Computed values

According to DFT-r2SCAN, tetragonal Ag2HgGeS4 (I-42m) (-1% equibiaxial strain in (001)) (remark: without LO-TO splitting) has a maximum zone-center phonon frequency (no LO-TO splitting) of 376 cm⁻¹.

According to r²SCAN+SOC, trigonal GaAl3AsBi3 (P3m1) has a computed energy gap of 0.00 eV.

At the DFT-r2SCAN level, orthorhombic InGa4As2Sb3 (Imm2) (-1% equibiaxial strain in (001)) shows a maximum first-shell bond length around arsenic of 2.646 Å and a strain perpendicular to the (001) plane of 0.893 %.

According to PBEsol+D3, triclinic GaSeH (P1) has a computed energy gap of 1.89 eV.

According to PET-MAD-S 1.6 (machine-learned potential), rhombohedral In4GaPSb4 (R3m) has a lowest ω_opt(Γ) (< 0 if imaginary) of 27.59 cm⁻¹.

According to DFT-PBEsol, cubic MgScPtCu (F-43m) has a single-crystal elastic constant C44 of 62.70 GPa, a Poisson's ratio (Hill) of 0.340, a polycrystalline longitudinal elastic wave velocity vl of 4.492 km s⁻¹, a shear sound speed (polycrystalline) of 2.212 km s⁻¹ and a θD from the mean sound velocity of 293.1 K.

According to DFT-PBEsol, tetragonal BaMgZnGa2 (I-4m2) ([110] axis strained uniaxially by +2%) (remark: without LO-TO splitting) has a maximum zone-center phonon frequency (no LO-TO splitting) of 233 cm⁻¹.

At the DFT-r2SCAN level, rhombohedral Ag3TiF7 (R3m) (uniaxial strain ∥ [11-20]: +2%, transverse dimensions constant) shows a lowest ω_opt(Γ) (< 0 if imaginary) of 60.59 cm⁻¹, an average high-frequency dielectric constant of 3.398 and a long-wavelength refractive index n∞ averaged over polarisation directions of 1.843.

At the r²SCAN+D3(BJ) level, Sr3Lu4O9 (R3) shows an electron effective mass m* of 0.42 m0.

According to PET-OMat-S (machine-learned potential), MnRh2Al3 (P4/mmm) has a cell volume per atom of 13.3 Å^3/atom.

At the DFT-r2SCAN level, rhombohedral BaSiF (R-3m) (remark: doubtful: the gap is so narrow that the bands may be crossed or inverted) shows a computed minimum direct band gap of 0.241 eV.

At the TPSS level, trigonal Mg3Zn3S4Te2 (P3m1) (remark: doubtful: it includes the strain energy of another functional's geometry) shows a heat of formation of -0.85 eV atom⁻¹.